Calculated properties

r2SCAN+rVV10 predicts that the (111) facet of lanthanum zirconate (La2Zr2O7) (Fd-3m) has a surface energy γ of 1.28 J/m^2.
DFT (r2SCAN) predicts that niobium(III) oxide (Nb2O3) (C2/c) has a magnetic moment per atom of 0.00 μ_B/atom.